TiMoGe [Pmmn, no. 59]
functional: HSE06
calculated E$_{gap}$: 0.0 eV

Pt$_7$Ni [Fm$\bar{3}$m, no. 225], (001) biaxial strain, ε = -1%
functional: optB88-vdW
calculated E$_{gap}$: 0.0 eV